Computed values

Within r2SCAN+D3(BJ), a two-dimensional crystal of rhombohedral ordered Zr0.75Ti0.25S2 (R-3m, rhombohedral) (layer count 2) is found to have an EA of 5.69 eV.

Within hybrid DFT (HSE06), a two-dimensional crystal of hexagonal boron nitride (layer number N = 1) is found to have an ionisation energy of 6.57 eV.

Within PBE0, neutral H_i in monoclinic BaCoO5Ta (C2/c, monoclinic) (simulation box of 32 atoms) is found to have a calculated largest energy gap near the Fermi level of 3.054 eV, a calculated ε(lowest unoccupied) − ε(highest occupied) of 3.054 eV, a total spin magnetic moment of the cell of 15 μB and a largest local magnetic moment (spin contribution) of 3.001 μB.

Ba3Sr4 (I4/mmm) was studied in DFT (r2SCAN), where its mean atomic volume equals 59.9 Å³/atom.